Within transition-state theory on rev-vdW-DF2//r2SCAN+rVV10, the reaction O-H* + Ru(PhEt)(Et-chd) → O-Ru(PhEt)(Et-chd·H)* (Ru(PhEt)(Et-chd) = (1-ethyl-1,4-cyclohexadiene)(ethylbenzene)ruthenium) at a full inhibitor layer of trimethoxy(propyl)silane (bound by Si(nPr)(OMe)3 + H* → SiC5H13O2* + CH4O; 2.8 per nm²) on amorphous SiO2 with 4.1×10¹⁴ OH/cm² (1.45 nm² surface unit cell, gas-phase pressure of 10 Pa) (remark: not checked against measurements; a structure isn't fully relaxed; crowded by its periodic images; from a constrained structure, not a true saddle; one patch of a glass that a learned potential made; the slab has a lower form; with estimated vibrations) is found to have a log10(k/s⁻¹) from the adsorbed state at 250 °C of -49.4.